| compound | system | method | TS distance between the Si and C atoms that become bonded [Å] | TS distance between the H and C atoms that become bonded [Å] | TS bond length of the Si–H bond that is cleaved [Å] | lower bound on the imaginary vibrational wavenumber of the transition state [cm^-1] |
|---|---|---|---|---|---|---|
| otherwise H-covered 4H-SiC(000-1) | reaction SiH2Cl2(g) → SiHCl2* + H* (dissociative adsorption) at two neighbouring top atoms (bare C and bare C), 0.98 nm² cell | r2SCAN+rVV10 | 4.47 | 1.62 | 1.59 | 465 |